Q: What does HSE06-D3(BJ)//r2SCAN+rVV10 give for the reaction O-H* + SiMe4 → O-SiMe3* + CH4 (first ligand exchange) on α-cristobalite SiO2(101) surface with 4.9 single silanol groups/nm² (in-plane supercell area of 1.63 nm²) (remark: not checked against measurements)?
A: The adsorption energy prior to reaction (negative values indicate binding) is -0.49 eV, the E(separated products) − E(separated reactants) is -1.60 eV, the reaction energy ΔEr before product desorption, referenced to the separated reactants is -1.81 eV and the desorption energy of the gas-phase product is 0.21 eV.